Computed values

With MACE-MPA-0 (machine-learned potential), we obtain for Zr2MnIr2RhAl2 (space group P-4m2, no. 115) a bulk modulus K of 171 GPa.

Calculations on VMnFeMg (space group F-43m, no. 216) with DFT-PBEsol (remark: doubtful) yield a bulk modulus K of 145 GPa.

With N12, we obtain for SrZrTeO6 (space group P312, no. 149) a bulk modulus K of 92 GPa.

Calculations on InAl3SbAs3 (space group P3m1) with DFT-r2SCAN yield a bulk modulus K of 65 GPa.